DFT results

Within r²SCAN+rVV10, Zn2(O2)F4 [C2/m] is found to have a V_zz(Zn) of 3.81 ×10²¹ V/m², an EFG asymmetry parameter η at the Zn site of 0.02, a size of the Zn NMR quadrupolar coupling C_Q of 11.3 MHz, a highest zero-field quadrupole resonance frequency of the Zn nuclei of 3.38 MHz, a V_zz(O) of 14.3 ×10²¹ V/m² and an EFG asymmetry parameter η at the O site of 0.00. Within r2SCAN meta-GGA, V5CdTl4O15Cl [No. 75] is found to have a V_zz(Tl) of -8.27 ×10²¹ V/m², an EFG asymmetry parameter η at the Tl site of 0.41, a V_zz(Cd) of 9.11 ×10²¹ V/m², an EFG asymmetry parameter η at the Cd site of 0.00, a V_zz(Cl) of 7.58 ×10²¹ V/m² and an EFG asymmetry parameter η at the Cl site of 0.00. Tl3AgU2Te6 [C2/m] was studied in r²SCAN+rVV10, where its V_zz(Ag) equals -1.17 ×10²¹ V/m² and its EFG asymmetry parameter η at the Ag site equals 0.85. Within r²SCAN+rVV10, Ca3SrBa2Te6 [No. 12] is found to have a V_zz(Ba) of -1.60 ×10²¹ V/m², an EFG asymmetry parameter η at the Ba site of 0.28, a size of the Ba NMR quadrupolar coupling C_Q of 9.10 MHz, a highest zero-field quadrupole resonance frequency of the Ba nuclei of 4.61 MHz, a V_zz(Sr) of -0.72 ×10²¹ V/m² and an EFG asymmetry parameter η at the Sr site of 0.43. Within r2SCAN meta-GGA, MgPt5P [P4/mmm] is found to have a V_zz(Mg) of 0.11 ×10²¹ V/m², an EFG asymmetry parameter η at the Mg site of 0.00, a size of the Mg NMR quadrupolar coupling C_Q of 0.514 MHz, a highest zero-field quadrupole resonance frequency of the Mg nuclei of 0.154 MHz, a V_zz(P) of 1.59 ×10²¹ V/m² and an EFG asymmetry parameter η at the P site of 0.00. InYb2LiGe2 [No. 62] was studied in r2SCAN meta-GGA, where its V_zz(Li) equals 0.02 ×10²¹ V/m², its V_zz(In) equals 0.54 ×10²¹ V/m², its EFG asymmetry parameter η at the In site equals 0.58, its size of the In NMR quadrupolar coupling C_Q equals 10.1 MHz and its highest zero-field quadrupole resonance frequency of the In nuclei equals 1.64 MHz. Within r2SCAN meta-GGA, Rh2SrSb [No. 166] is found to have a V_zz(Sb) of 12.4 ×10²¹ V/m², an EFG asymmetry parameter η at the Sb site of 0.00, a size of the Sb NMR quadrupolar coupling C_Q of 163 MHz and a highest zero-field quadrupole resonance frequency of the Sb nuclei of 48.9 MHz. Within r²SCAN+U, Li4CrNbO6 [C2] is found to have a V_zz(Cr) of -0.36 ×10²¹ V/m², an EFG asymmetry parameter η at the Cr site of 0.15, a size of the Cr NMR quadrupolar coupling C_Q of 1.29 MHz, a highest zero-field quadrupole resonance frequency of the Cr nuclei of 0.649 MHz, a V_zz(Nb) of 2.45 ×10²¹ V/m² and an EFG asymmetry parameter η at the Nb site of 0.65. Zn2Mg2Y [No. 139] was studied in r2SCAN meta-GGA, where its V_zz(Y) equals 4.23 ×10²¹ V/m², its EFG asymmetry parameter η at the Y site equals 0.00, its V_zz(Mg) equals -0.84 ×10²¹ V/m², its EFG asymmetry parameter η at the Mg site equals 0.00, its size of the Mg NMR quadrupolar coupling C_Q equals 4.03 MHz and its highest zero-field quadrupole resonance frequency of the Mg nuclei equals 1.21 MHz. Ni2GeO4 [Fd-3m] was studied in r²SCAN+U, where its V_zz(Ni) equals 0.159 ×10²¹ V/m², its EFG asymmetry parameter η at the Ni site equals 0.02, its size of the Ni NMR quadrupolar coupling C_Q equals 0.623 MHz, its highest zero-field quadrupole resonance frequency of the Ni nuclei equals 0.311 MHz, its V_zz(Ge) equals 0.069 ×10²¹ V/m² and its EFG asymmetry parameter η at the Ge site equals 0.00. Within r²SCAN+U, PuK2Cs3F9 [No. 164] is found to have a V_zz(K) of -0.40 ×10²¹ V/m², an EFG asymmetry parameter η at the K site of 0.00, a size of the K NMR quadrupolar coupling C_Q of 0.586 MHz and a highest zero-field quadrupole resonance frequency of the K nuclei of 0.293 MHz. Zn3Ru [No. 139] was studied in r2SCAN meta-GGA, where its V_zz(Ru) equals -9.23 ×10²¹ V/m², its EFG asymmetry parameter η at the Ru site equals 0.00, its size of the Ru NMR quadrupolar coupling C_Q equals 103 MHz and its highest zero-field quadrupole resonance frequency of the Ru nuclei equals 30.8 MHz. akimotoite (magnesium metasilicate) [No. 148] was studied in r2SCAN meta-GGA, where its V_zz(Mg) equals 0.35 ×10²¹ V/m², its EFG asymmetry parameter η at the Mg site equals 0.00, its size of the Mg NMR quadrupolar coupling C_Q equals 1.70 MHz, its highest zero-field quadrupole resonance frequency of the Mg nuclei equals 0.511 MHz, its V_zz(Si) equals 0.42 ×10²¹ V/m² and its EFG asymmetry parameter η at the Si site equals 0.00. Ca2BN2Cl [Pnma] was studied in r2SCAN meta-GGA, where its V_zz(B) equals -3.60 ×10²¹ V/m², its EFG asymmetry parameter η at the B site equals 0.03, its size of the B NMR quadrupolar coupling C_Q equals 3.53 MHz, its highest zero-field quadrupole resonance frequency of the B nuclei equals 1.76 MHz, its V_zz(Cl) equals -1.72 ×10²¹ V/m² and its EFG asymmetry parameter η at the Cl site equals 0.54. Within r2SCAN meta-GGA, K7TaS6O24 [No. 148] is found to have a V_zz(Ta) of -4.44 ×10²¹ V/m², an EFG asymmetry parameter η at the Ta site of 0.00, a size of the Ta NMR quadrupolar coupling C_Q of 340 MHz, a highest zero-field quadrupole resonance frequency of the Ta nuclei of 72.9 MHz, a V_zz(S) of 6.26 ×10²¹ V/m² and an EFG asymmetry parameter η at the S site of 0.09. InZn3La4 [No. 166] was studied in r2SCAN meta-GGA, where its V_zz(In) equals 0.10 ×10²¹ V/m², its EFG asymmetry parameter η at the In site equals 0.00, its size of the In NMR quadrupolar coupling C_Q equals 1.91 MHz and its highest zero-field quadrupole resonance frequency of the In nuclei equals 0.318 MHz.